crystal & symmetry & method & band gap calculated with r2SCAN including spin-orbit coupling [eV] \\
\hline
HgTe & P42/mnm & r²SCAN with spin-orbit coupling & 0.02 \\
tetragonal Pd$_{3}$SeS$_{2}$ & P4$_{2}$/mmc & r²SCAN with spin-orbit coupling & 0.00 \\